Computed values

r²SCAN+D3(BJ) run on Ga2SeS (C2/m, no. 12) finished: V/N = 23.1 Å3/atom
PBEsol run on WRuO4 (Cmmm) finished: V/N = 10.7 Å3/atom
PBE run on NaLiNb2O6 (R3, no. 146) finished: V/N = 12.4 Å3/atom
r2SCAN run on MgScAlO4 (R3m, no. 160) finished: V/N = 10.7 Å3/atom